Ge8SiC7 [P3m1], at 2 GPa; GFN1-xTB (tight binding); atomic volume 13.7 Å³ per atom
tetragonal Ca2CrO3Br [No. 129]; rVV10 (remark: not the ground state); atomic volume 15.7 Å³ per atom
SrLaLiSTe2 [Cmcm]; PET-OMAD-S (machine-learned potential); atomic volume 28.2 Å³ per atom
CF3I [Cmce], at 1 GPa; r2SCAN+D3(BJ); atomic volume 18.5 Å³ per atom